When gaseous SiCl2(NH2)⁻ (singlet, anion of: amidodichlorosilicon) is calculated with ωB97X-D3(BJ), the Si partial atomic charge (Hirshfeld) is -0.05 e, the least positive Hirshfeld partial charge among the chlorine atoms is -0.39 e, the most positive Hirshfeld charge on a single Cl atom is -0.33 e and the net Hirshfeld charge on the amido (NH2) group is -0.23 e.
We ran ωB97X-D3(BJ) on gaseous SiMe2(NCO)⁻ (singlet, anion of: (isocyanato)dimethylsilicon) and found that its Si partial atomic charge (Hirshfeld) is -0.06 e, its charge per CH3 ligand (Hirshfeld) is -0.24 e and its Hirshfeld charge on the isocyanato ligand is -0.46 e.
When gaseous SiF2 (name: silicon difluoride) is calculated with ωB97X-D3(BJ), the Si partial atomic charge (Hirshfeld) is 0.41 e and the Hirshfeld net atomic charge on each fluorine is -0.21 e.
When gaseous SiF3(OAc) (name: (acetato)trifluorosilane) is calculated with ωB97X-D3(BJ), the Si partial atomic charge (Hirshfeld) is 0.66 e, the Hirshfeld net atomic charge on each fluorine is -0.17 e and the Hirshfeld charge on the acetato ligand is -0.14 e.
We ran ωB97X-D3(BJ) on gaseous Si(OH)(OtBu)2 (name: bis(tert-butoxo)(hydroxo)silicon) and found that its Si partial atomic charge (Hirshfeld) is 0.38 e, its Hirshfeld charge of the hydroxo ligand is -0.14 e, its Hirshfeld charge on each tert-butoxo ligand is -0.12 e, its Hirshfeld spin on Si is 0.68, its Hirshfeld fragment spin population ρ$_{spin}$ of the hydroxo ligand is 0.10 and its Hirshfeld spin population on each tert-butoxo ligand is 0.11.
We ran ωB97X-D3(BJ) on gaseous SiF2ClI⁺ (doublet, cation of: chlorodifluoroiodosilane) and found that its Si partial atomic charge (Hirshfeld) is 0.58 e, its Hirshfeld net atomic charge on each fluorine is -0.13 e, its Cl partial atomic charge (Hirshfeld) is 0.07 e, its I partial atomic charge (Hirshfeld) is 0.61 e, its Hirshfeld spin on Si is 0.02 and its integrated spin density on each F atom (Hirshfeld partitioning) is 0.00.
We ran ωB97X-D3(BJ) on gaseous Si(OMe) (name: methoxosilicon) and found that its Si partial atomic charge (Hirshfeld) is 0.14 e, its Hirshfeld (stockholder) charge of coordinated methoxide is -0.14 e, its Hirshfeld spin on Si is 0.89 and its Hirshfeld spin population of the methoxide ligand is 0.11.
When gaseous SiH3(CF3)⁺ (doublet, cation of: (trifluoromethyl)silane) is calculated with ωB97X-D3(BJ) (remark: the ion is at best metastable), the Si partial atomic charge (Hirshfeld) is 0.58 e, the Hirshfeld net atomic charge on each hydrogen is 0.01 e, the Hirshfeld charge on the CF₃ group is 0.40 e, the Hirshfeld spin on Si is 0.25, the integrated spin density on each H atom (Hirshfeld partitioning) is 0.02 and the Hirshfeld spin population on the CF3 ligand is 0.70.
We ran ωB97X-D3(BJ) on gaseous Si(CF3)F2⁺ (singlet, cation of: difluoro(trifluoromethyl)silicon) and found that its Si partial atomic charge (Hirshfeld) is 0.95 e, its Hirshfeld charge on the CF₃ group is 0.19 e and its partial charge (Hirshfeld) per terminal F on the central Si is -0.07 e.
When gaseous SiMeCl (name: chloro(methyl)silicon) is calculated with ωB97X-D3(BJ), the Si partial atomic charge (Hirshfeld) is 0.25 e, the Hirshfeld charge on the CH₃ ligand is -0.10 e and the Cl partial atomic charge (Hirshfeld) is -0.15 e.
We ran ωB97X-D3(BJ) on gaseous SiH3Cl⁺ (doublet, cation of: chlorosilane) and found that its Si partial atomic charge (Hirshfeld) is 0.59 e, its least positive Hirshfeld partial charge among the hydrogen atoms is 0.02 e, its most positive Hirshfeld charge on a single H atom is 0.11 e, its Cl partial atomic charge (Hirshfeld) is 0.26 e, its Hirshfeld spin on Si is 0.17 and its least positive Hirshfeld spin population of any hydrogen atom is 0.02.
We ran ωB97X-D3(BJ) on gaseous Si(OEt)3⁺ (singlet, cation of: triethoxosilicon) and found that its Si partial atomic charge (Hirshfeld) is 0.79 e and its Hirshfeld charge on each ethoxo ligand is 0.07 e.